Computed values

formula, space group, method, result
SrTh2I6, C2/m, r²SCAN+rVV10, ρ 6.12 g/cm³; signed distance to the hull of all other phases (positive above) 39 meV/atom; cohesive energy 3.98 eV per atom
Tl2Ag2ZrSe4, C2/m, r²SCAN+rVV10, magnetic moment per atom 0.0 μB per atom
Zr2Co3Sn, P-3m1, r2SCAN, magnetic moment per atom 0.5 μB per atom
NaLa2NbO6, P2_1/c, HSE06, E_f -3.1 eV per atom
CuCo(CO3)2, P21/c, r2SCAN, V/N 9 Å³ per atom
YIrSb, Pnma, r2SCAN, shear modulus G 51 GPa; Young's modulus 136 GPa
KLi4BaSb3, P4/mmm, HSE06, computed energy gap 0.7 eV
Sr4Ni2Cr2O11, C2/m, r2SCAN, magnetic moment per atom 0.0 μB per atom
Li3MoO4(OH), R3m, r²SCAN+rVV10, ρ 2.36 g/cm³; cohesive energy 4.85 eV per atom
CaEu2H5Br, R3m, r2SCAN, magnetic moment per atom 1.6 μB per atom
Ba3VSiO7, P2_1, r²SCAN+U, ρ 4.92 g/cm³; signed distance to the hull of all other phases (positive above) 63 meV/atom
KCu4Ga2, R-3m, r²SCAN+rVV10, E_f 0.0 eV per atom